First-principles data

| formula | case | functional | remark | core-level Cu 2p3/2 binding energy (from the Fermi level, calibrated to one measured line) [eV] | core-level Cu 2p3/2 binding-energy shift (relative to the substrate's own line) [eV] | initial-state part of the Cu 2p3/2 shift (relative to the substrate's own line) [eV] | final-state (screening) part of the Cu 2p3/2 shift (relative to the substrate's own line) [eV] |
|---|---|---|---|---|---|---|---|
| bare Cu(110) | surface Cu atom (bonded to 7 Cu, and to O of the adsorbate; level with the adsorbate-free surface's top heavy atom; one of 3 alike) beside the adsorbed product of the step MoO2Cl2 → MoO2Cl* + Cl*, coverage 0.93 per nm² | r2SCAN ΔSCF on r2SCAN+rVV10 geometries | its lab check passed, but had no case like this; not fully relaxed in its magnetic state; the product may have lower forms | 932.49 | -0.31 | -0.43 | 0.12 |